CsRb₂Mg₃H₉ in R3m
functional: PET-OMAD-S+D3(BJ) (machine-learned potential)
formation energy: -0.33 eV per atom

WTi₅N₃ in P3m1
functional: r²SCAN+SOC
formation energy: -1.17 eV per atom

Rh2B in Pnnm
functional: PET-OMat-S (machine-learned potential)
formation energy: -0.27 eV per atom

ZrTa₂C in Cmmm
functional: vdW-DF-cx
remark: doubtful: it includes the strain energy of another functional's geometry
formation energy: -0.47 eV per atom

Sc₃TiN₄ in Cmmm
functional: r2SCAN
formation energy: -2.14 eV per atom

LiScSTe in Cc
functional: SevenNet-l3i5 (machine-learned potential)
formation energy: -1.34 eV per atom

ordered In₂GeTe₀.₅S₀.₅ in I4̄
functional: PBEsol
formation energy: -0.14 eV per atom

CaMoO₄ (calcium molybdenum oxide) in P2/c
functional: HSE06
formation energy: -2.50 eV per atom
lab value: CaMoO4 (I41/a): formation enthalpy = -1544.6 kJ/mol (298 K)

Al₂Ir in C2/m
functional: OFR2
remark: doubtful: it includes the strain energy of another functional's geometry
formation energy: -0.56 eV per atom

SrSnF₆ in Fm3̄m
functional: LDA
formation energy: -3.25 eV per atom

Ti₄CuInN₂ in P6̄m2
functional: PBEsol
formation energy: -1.10 eV per atom

RbNaTeBr₄Cl₂ in C2
functional: LDA
formation energy: -1.28 eV per atom

Ti₄CoCu₃ in P4mm
functional: LDA
formation energy: -0.15 eV per atom

Ti2NbMoN2 in Imm2
functional: PET-OMAD-S (machine-learned potential)
formation energy: -1.10 eV per atom

W₄Ru in I4/mmm
functional: BEEF-vdW
formation energy: 0.16 eV per atom

PbHgZn₂S₄ in R3m
functional: LDA
formation energy: -0.56 eV per atom

Ag₂ZnAsS₄ in I4̄2m
functional: r²SCAN+SOC
remark: doubtful: it includes the strain energy of another functional's geometry
formation energy: -0.26 eV per atom

YNi₂Ge in P6₃/mmc
functional: HSE06
remark: doubtful: it includes the strain energy of another functional's geometry
formation energy: -0.66 eV per atom

ordered Ba₀.₂₅Sr₀.₅Ca₀.₂₅O in Cmmm
functional: PBEsol
formation energy: -2.77 eV per atom

rock-salt germanium(II) selenide
functional: r2SCAN
formation energy: -0.14 eV per atom
lab value: GeSe (Pnma): formation enthalpy = -50.3 kJ/mol (298.15 K, fluorine combustion calorimetry)

MoSbAs in Cmc2₁
functional: r2SCAN
formation energy: -0.02 eV per atom

Ta₃C₂P in P6₃/mmc
functional: HSE06
formation energy: -0.81 eV per atom

SrLa₂O₂F₄ in I4/mmm
functional: r2SCAN
formation energy: -4.07 eV per atom

Fr₂AsCl₅ in I4mm
functional: PBEsol
formation energy: -1.42 eV per atom